Calculated properties

lanthanum monogermanide (LaGe) (P6_3/mmc) (started as wurtzite) was studied in DFT (PBEsol), where its ΔHf equals -0.22 eV per atom.
Pt2Cu3 (R-3m) was studied in DFT (PBEsol), where its atomic volume equals 13.1 Å^3/atom.
Within DFT (LDA), Sr3PtAl2InSn2 (Amm2) is found to have a mean density of states in a window of roughly ±0.2 eV centred on EF of 0.426 states/eV per atom.
LaCu2Ga2 (P4/nmm) (on the lattice of LaRh2Ga2) was studied in DFT (PBEsol), where its calculated E_gap equals 0.00 eV.
Au2Al3Zn (Pn-3m) was studied in DFT (r2SCAN), where its atomic volume equals 18.1 Å^3/atom.
CeNi2Al3 (P6/mmm) was studied in DFT (LDA), where its atomic volume equals 15.4 Å^3/atom.
Mg2HgZnSe3S (Cm) was studied in PBE0-1/3, where its calculated E_gap equals 3.40 eV.
Within DFT (r2SCAN), strontium zirconate (SrZrO3) (Cmcm) (at 2.5 GPa) (remark: doubtful) is found to have a hole effective mass mh* harmonically averaged over directions of 1.821 m_0.
Within DFT (LDA), Fe2PdAl2B2 (Cmmm) is found to have a mean density of states in a window of roughly ±0.2 eV centred on EF of 0.485 states/eV per atom, a spin polarization ratio near the Fermi energy of -1.49 % and a largest atomic spin magnetic moment of 0.824 μB.
Within SevenNet-l3i5 (machine-learned potential), Sc8AsP5Se2 (Immm) is found to have an atomic volume of 19.4 Å^3/atom.
Within rVV10, In2B4N5P (P3m1) is found to have a calculated E_gap of 0.00 eV.
BaCrO4 (I41/a) (-1% uniaxial strain along [100]) was studied in DFT (r2SCAN), where its energy relative to the unstrained structure equals 0.205 meV per atom and its uniaxial stress σ (positive in tension) equals -0.285 GPa.
Hf4TiMo (Amm2) was studied in hybrid DFT (HSE06), where its mean density of states in a window of roughly ±0.2 eV centred on EF equals 0.756 states/eV per atom.
Within Hartree-Fock, W2ZrS5Te (Cm) is found to have a calculated direct band gap of 5.574 eV.
Within hybrid DFT (HSE06), Hf4TiS4Se6 (P3m1) is found to have a calculated direct band gap of 0.891 eV.
FeCoPtNi (P2/m) (-1% biaxial strain in the (100) plane) was studied in DFT (PBEsol), where its atomic volume equals 11.8 Å^3/atom.